DFT results

According to transition-state theory on rev-vdW-DF2//r²SCAN+rVV10 (no better than guessing on published processes), the initial uptake of (2,4-dimethylpentadienyl)(ethylcyclopentadienyl)ruthenium after the inhibitor 3-hexyne (100 Pa; a full layer wherever it stays) on bare TiN(100) versus amorphous SiO2 with 4.1 OH per nm² (precursor at 10 Pa) (remark: this method missed its lab check on sticking probabilities; first steps on ideal surfaces, not a film's selectivity; one patch of a glass that a learned potential made; the slab has a lower form; this approach missed its lab check on selectivity; uptake on SiO2 is rough; uptake on TiN(100) is rough) has an orders of magnitude in uptake-rate ratio, TiN(100) over SiO2, at 350 °C of -35.3.